Formula	Case	Method	Remark	Result
interstitial Zn near the interface of amorphous SiO2 on amorphous InGaZnO4 (model 2)	0.7 Å into the amorphous SiO2 from interface 1, bonded to 4 O at charge +2, bonded to 4 O at charge 0	TASK	one site in one model; includes a wider rearrangement of the stack; the same calculation in HSE06 missed its lab check	transition level above valence band of amorphous InGaZnO4 (+2/0) 1.95 eV
interstitial oxygen near the interface between amorphous Al2O3 and the underlying amorphous InGaZnO4	5.0 Å into the amorphous Al2O3 from interface 2, bonded to 1 O at charge +2, bonded to 3 Al at charge -2	HSE06	one site in one model; a metastable level; not converged with the cell's size; its depth differs with its charge; this method missed its lab check	transition level above valence band of amorphous InGaZnO4 (0/-1) 2.41 eV; transition level below conduction band of amorphous InGaZnO4 (0/-1) 0.21 eV; transition level above valence band of amorphous Al2O3 (0/-1) 2.11 eV; transition level below conduction band of amorphous Al2O3 (0/-1) 3.33 eV; transition level above valence band of amorphous InGaZnO4 (-1/-2) 1.86 eV; transition level below conduction band of amorphous InGaZnO4 (-1/-2) 0.77 eV